Calculated properties

CaRh₂P₂ (I4/mmm) / PBEsol+DMFT / maximum long-time d-shell magnetic moment in the paramagnetic phase 0.074 μ_B / maximum equal-time d-shell moment 1.165 μ_B